Mn substituting for Al at the Σ3 (112)[1-10] symmetric tilt grain boundary in CsCl-type RuAl, GB solute coverage = 1.15 atoms nm⁻² by r²SCAN + Landauer transport (remark: this method missed its lab check on pure metals' clean boundaries; what a magnetic solute adds depends strongly on the functional; the functionals differ on the solute's moment; may not be converged) → spin-up specific resistance 1.59 fΩ m², RA of the spin-down channel alone 1.47 fΩ m²
Co at the (10-12)[1-210] symmetric tilt grain boundary in hcp Ru, substitutional (Ru replaced), solute loading 5.84 atoms per nm² by r²SCAN + Landauer transport (remark: this method missed its lab check on pure metals' clean boundaries; what a magnetic solute adds depends strongly on the functional; the functionals differ on the solute's moment; may not be converged) → spin-up specific resistance 0.989 fΩ m², RA of the spin-down channel alone 0.952 fΩ m²
Mn at the Σ5 (310)[001] symmetric tilt grain boundary in fcc Cu, substituting for Cu, 2.47 solute atoms per nm² by LDA + Landauer transport (remark: the same calculation in r2SCAN missed its lab check on pure metals' clean boundaries; the functionals differ widely on the added resistance; what a magnetic solute adds depends strongly on the functional; may not be converged) → spin-up specific resistance 0.315 fΩ m², RA of the spin-down channel alone 0.594 fΩ m²
Mn substituting for Ni at the Σ3 (112)[1-10] symmetric tilt grain boundary in CsCl-type NiAl, 2.49 solute atoms per nm² by LDA + Landauer transport (remark: the same calculation in r2SCAN missed its lab check on pure metals' clean boundaries; what a magnetic solute adds depends strongly on the functional; may not be converged) → spin-up specific resistance 0.682 fΩ m², RA of the spin-down channel alone 1.52 fΩ m²
fcc Rh Σ5(001) twist GB with Co solute, substitutional (Rh replaced), solute loading 1.38 atoms per nm² by PBEsol + Landauer transport (remark: the same calculation in r2SCAN missed its lab check on pure metals' clean boundaries; what a magnetic solute adds depends strongly on the functional; may not be converged) → spin-up specific resistance 0.903 fΩ m², RA of the spin-down channel alone 0.862 fΩ m²
[1-210](30-34) symmetric tilt GB (tilt axis, then GB plane) in hcp Ti by LDA + Landauer transport (remark: the same calculation in r2SCAN missed its lab check; its magnetic state is unsure) → spin-up specific resistance 4.90 fΩ m², RA of the spin-down channel alone 4.90 fΩ m²
the fcc Ir(111) / B20 CoSi(001) junction, listed from the bottom up, matched at 15:5 surface cells, strained by up to 1%, each crystal's close-packed rows turned from the last one's by 3° by r²SCAN + Landauer transport (remark: this method missed its lab check on sharp joins of pure metals; an idealized interface; sensitive to the cell, as the crystal has few channels) → spin-up specific resistance 44.3 fΩ m², RA of the spin-down channel alone 44.9 fΩ m²
Mn on the Co site at the Σ11 (113)[1-10] symmetric tilt grain boundary of fluorite-structured CoSi2, GB solute coverage = 1.07 atoms nm⁻² by r²SCAN + Landauer transport (remark: this method missed its lab check on pure metals' clean boundaries; the functionals differ widely on the added resistance; what a magnetic solute adds depends strongly on the functional; the functionals differ on the solute's moment; may not be converged) → spin-up specific resistance 3.75 fΩ m², RA of the spin-down channel alone 3.62 fΩ m²